First-principles data

| Crystal | Space group | Case | experimental value | Functional | Result |
|---|---|---|---|---|---|
| Al2InGaO6 | R3 | neutral Al-on-Ga antisite defect (Al_{Ga}), simulation box of 40 atoms | - | r2SCAN0 | calculated max. energy gap near E_F 6.236 eV; calculated energy gap between occupied and unoccupied states 6.236 eV |
| NiSi2 | - | film with its surfaces parallel to the (111) planes, approximately 9 Å thick, with Pt on the outermost Si sites | - | GGA-PBEsol | N(E) within ~0.2 eV of E_F 0.441 states/eV per atom |
| HfGeO4 | P21/m | - | - | GGA-PBEsol | directionally averaged hole effective mass (harmonic mean) 1.934 m₀ |
| chalcopyrite CuInS2 | I-42d | (110) surface, 3.9 Å film | CuInS2 (chalcopyrite, I-42d): electron affinity 4.04 eV | r²SCAN | electron affinity (EA) 3.81 eV |